Simulation summary

Br6 Mo1 Rb1 [C2/c, monoclinic] by r2SCAN+U+rVV10 => site-resolved magnetic moment (Mo) 1.09 μB